Calculated properties

hcp cadmium, (10-12) facet by r²SCAN+rVV10 (remark: perhaps lowered by a distortion) → specific surface energy 0.74 J/m2 [measured: Cd (phase not stated): mean surface energy 0.67 J/m² (573 K)]
Sc5S7 (C2/m), (31-1) facet by DFT (PBEsol) → specific surface energy 0.64 J/m2
CoSb3 (Im-3), (110) surface, no spin by r2SCAN meta-GGA (remark: may be polar) → specific surface energy 0.98 J/m2
YNi6Ge4 (P-6m2), (20-21) facet, spin polarisation off by r2SCAN meta-GGA → specific surface energy 1.43 J/m2